| Formula | Symmetry | System | Method | Remark | Result |
|---|---|---|---|---|---|
| BaAl2TiO6 | P4/mmm | on the lattice of BaAl2HfO6 | TASK | - | hole mass (harmonic mean over directions) 1.980 m_e |
| Sr2CdZnO2Te2 | P3m1 | - | r²SCAN | - | hole mass (harmonic mean over directions) 0.376 m_e; shear modulus (Hill average) 24.37 GPa; Young's modulus (Hill average) 62.81 GPa; elastic constant C11 91.05 GPa; elastic constant C12 41.04 GPa |
| C30H12O4 | #2 | pressurized to 6 GPa | rVV10 | - | hole mass (harmonic mean over directions) 1.034 m_e |
| C8H8N2Se2 | #15 | pressurized to 3 GPa | HSE06+D3 | doubtful | hole mass (harmonic mean over directions) 2.077 m_e |